Compound & Space group & Method & Result \\
\hline
Bi$_{2}$Li$_{2}$Na$_{2}$Sr & R-3m, No. 166 & r2SCAN+SOC & spin splitting ΔE$_{VB}$ 0.00 meV; linear spin-splitting coefficient for holes 0.00 eV Å; conduction band spin-splitting energy 0.00 meV; spin-splitting coefficient α$_{CB}$ 0.00 eV Å \\
Rb3CdBr5 & I4/mcm & r2SCAN+SOC & electronic band gap at the r2SCAN+SOC level 3.41 eV \\